Task: estimate the r2SCAN result for interstitial hydrogen next to interstitial iron in diamond cubic Si (Fd-3m) (charge +1, Cs symmetry, local vibrational mode: the highest of 2, mainly a stretch of Si-H).
Answer: harmonic frequency shift on replacing the defect's hydrogen with deuterium -397.4 cm-1, ν(H)/ν(D) (harmonic, H → D at the defect) 1.396 and ²⁸Si→³⁰Si isotope shift of the harmonic frequency for one Si atom 1.64 Å from the defect's H -1.0 cm-1